Computed values

a calculation of effective masses (r2SCAN on HSE06's structure, without spin-orbit coupling) run on orthorhombic In2O2(CO3) in Cmcm finished: magnitude of the exchange splitting of the valence band edge = 0.00 eV
a calculation of effective masses (r2SCAN on HSE06's structure, without spin-orbit coupling) run on rhombohedral ZnAlSbSe in R3m finished: minimum eigenvalue of the hole effective-mass tensor = 0.29 m_e, mh* along the heaviest direction = 2.14 m_e, energy separation to the next band at the valence band maximum = 0.00 eV, smallest splitting between the lowest and next conduction bands near the conduction band minimum = 2.14 eV, minimum splitting between the top two valence bands near the VBM = 0.00 eV, larger of the average electron and hole effective masses in r2SCAN = 0.41 m_e